MnCoPt2 (P4/mmm) by DFT (r2SCAN) (remark: not the ground state; doubtful) => local orbital moment on the most magnetic species 0.020 μ_B
magnesium tin nitride (MgSnN2) (Cm, no. 8) by DFT (r2SCAN) => volume per atom 14.0 A^3/atom
Fe6RuIr (P-6m2, no. 187), m/n superlattice, m = 1, n = 1 by TM => DOS within ~0.4 eV of EF 1.219 states/eV per atom
MnFeAl4 (P4/mmm, no. 123) by hybrid DFT (HSE06) => calculated band gap Eg 0.00 eV
cadmium tin nitride (CdSnN2) (I-42d, no. 122) by DFT (PBEsol) => reflectance at 589 nm 22.89 %, real part of the complex refractive index at 589 nm 2.657, extinction coefficient at 589 nm 0.639, real part of the complex refractive index at 193 nm 2.169, extinction coefficient at 193 nm 1.207
NbMoAs2 (C2), 3 + 3 superlattice by DFT (r2SCAN) => theoretical density 8.347 g/cm³, average nearest-neighbour interatomic distance 2.565 Å, unit-cell parameter a 4.828 Å, b 11.57 Å, lattice constant c 7.619 Å, cell angle beta (conventional cell) 108.2 degrees
Hf4Ga2BC (R3m, no. 160), m/n superlattice, m = 1, n = 1 by PET-OMat-S (machine-learned potential) => volume per atom 17.1 A^3/atom
ordered CoZnSn0.5Ge0.5 (Amm2, no. 38), m/n superlattice, m = 1, n = 1 by WC => DOS within ~0.4 eV of EF 0.621 states/eV per atom
Ta4WRu3 (P4/mmm, no. 123) by r²SCAN+SOC => DOS within ~0.4 eV of EF 0.832 states/eV per atom
RuBC (P21/m, no. 11), m/n superlattice, m = 2, n = 2 by AM05 (remark: doubtful: it includes the strain energy of another functional's geometry) => formation energy per atom 0.31 eV atom⁻¹
YLuBi2O8 (P-1, no. 2), m/n superlattice, m = 2, n = 2 by hybrid DFT (HSE06) => volume per atom 12.9 A^3/atom
ordered Ta0.5Nb0.5B2 (P6/mmm, no. 191), m/n superlattice, m = 2, n = 2 by DFT (PBEsol) => formation energy per atom -0.76 eV atom⁻¹